Computed values

r2SCAN predicts that NaLiMnI2Br2 (#5) (remark: doubtful: the cell and its end members may not have kept one structure) has an energy of mixing from NaLiMnI4 and NaLiMnBr4 in the I-4 structure of -3.076 meV/atom.